Calculated properties

Within r2SCAN molecular dynamics, one impact of a neutral 5 eV Cl atom on fluorinated monoclinic HfO2(-111), with 18.3 F per nm² (incident along the normal, aimed at a point 0.1 Å from the highest Hf atom, on a line that passes 0.54 Å from F 1.8 Å above the top and 0.10 Å from Hf at the top, slab at 0 K) (remark: the total energy wasn't well conserved; one trajectory, not a mean) is found to have a max. recoil energy (target O atoms) of 0.16 eV, a max. recoil energy (target Hf atoms) of 0.30 eV and a max. recoil energy (target F atoms) of 3.01 eV.